We ran LDA on rhombohedral ordered Cd0.2Hg0.4Zn0.4Te (R3m) and found that its ΔH_f is -0.26 eV per atom.
We ran vdW-DF2 on tetragonal ordered Hf1.5Ti0.5Rh (P4/mmm) and found that its atomic volume is 19.2 Å3/atom.
When triclinic ordered InPSTe2.5Se0.5 (P1) (-0.5% [010] uniaxial strain) is calculated with HSE, the calculated energy band gap is 1.42 eV.
When Rb5NaO2Te (P4/mmm) is calculated with LAK, the atomic volume is 36.2 Å3/atom.